Simulation summary

transition-state theory on r2SCAN+rVV10 (no better than guessing on published processes) gives the initial uptake of tricarbonyl(trimethylenemethane)ruthenium after the inhibitor iodoethane (100 Pa; a full layer wherever it stays) on bare Ru(0001) versus amorphous SiO2 with 4.1 OH per nm² (precursor at 10 Pa) (remark: this method missed its lab check on sticking probabilities; first steps on ideal surfaces, not a film's selectivity; one patch of a glass that a learned potential made; the reference surface relaxed to a lower form; the slab has a lower form; this approach missed its lab check on selectivity; uptake on Ru(0001) is rough) a decadic logarithm of the uptake rate ratio r(Ru(0001))/r(SiO2) at 150 °C of -4.0.